First-principles data

Ta5B6 [Cmmm], dilute-limit Fe incorporation; r2SCAN; enthalpy of dissolution per Fe atom: 0.72 eV; enthalpy of dissolution per Fe atom at saturation: 0.86 eV; Fe solute misfit volume ΔV: -3.6 Å^3
pentaniobium trisilicide (Nb5Si3) [I4/mcm], dilute-limit Fe incorporation; PBEsol; enthalpy of dissolution per Fe atom: 0.21 eV; enthalpy of dissolution per Fe atom at saturation: 0.53 eV; Fe solute misfit volume ΔV: -7.4 Å^3
MnGe2 [I4/mcm], dilute-limit Fe incorporation; r2SCAN; enthalpy of dissolution per Fe atom: -0.34 eV; enthalpy of dissolution per Fe atom at saturation: -0.12 eV; Fe solute misfit volume ΔV: 1.1 Å^3
Ti4MoC4 [I4/m], dilute Fe solute; r2SCAN; enthalpy of dissolution per Fe atom: 0.78 eV; enthalpy of dissolution per Fe atom at saturation: 0.78 eV; Fe solute misfit volume ΔV: -2.5 Å^3
Hf4SiC2 [Cmcm], dilute Fe solute; r2SCAN; enthalpy of dissolution per Fe atom: 0.86 eV; enthalpy of dissolution per Fe atom at saturation: 1.07 eV; Fe solute misfit volume ΔV: 0.0 Å^3
HfTi5N5 [C2/m], dilute-limit Fe incorporation; r2SCAN; enthalpy of dissolution per Fe atom: 2.00 eV; enthalpy of dissolution per Fe atom at saturation: 2.16 eV; Fe solute misfit volume ΔV: -1.0 Å^3
MnP-type iridium monosilicide, dilute-limit Fe incorporation; r2SCAN; enthalpy of dissolution per Fe atom: 0.01 eV; enthalpy of dissolution per Fe atom at saturation: 0.10 eV; Fe solute misfit volume ΔV: -1.4 Å^3; E_bind(Fe–vac): -0.28 eV
NiIr3 [I4/mmm], dilute Fe solute; r2SCAN; enthalpy of dissolution per Fe atom: -0.44 eV; enthalpy of dissolution per Fe atom at saturation: 0.13 eV; Fe solute misfit volume ΔV: 1.1 Å^3
Cr3Si4 [I4/mmm], dilute-limit Fe incorporation; PBEsol; enthalpy of dissolution per Fe atom: -0.14 eV; enthalpy of dissolution per Fe atom at saturation: 0.57 eV; Fe solute misfit volume ΔV: -0.9 Å^3
Hf6Al2N [Fm-3m], dilute-limit Fe incorporation; r2SCAN; enthalpy of dissolution per Fe atom: 0.44 eV; enthalpy of dissolution per Fe atom at saturation: 0.81 eV; Fe solute misfit volume ΔV: -2.0 Å^3
Ti2CN [P4/mmm], dilute-limit Fe incorporation; r2SCAN; enthalpy of dissolution per Fe atom: 1.90 eV; enthalpy of dissolution per Fe atom at saturation: 1.90 eV; Fe solute misfit volume ΔV: 0.0 Å^3
MoSi [P4/nmm], dilute Fe solute; r2SCAN; enthalpy of dissolution per Fe atom: 0.78 eV; enthalpy of dissolution per Fe atom at saturation: 0.91 eV; Fe solute misfit volume ΔV: -3.7 Å^3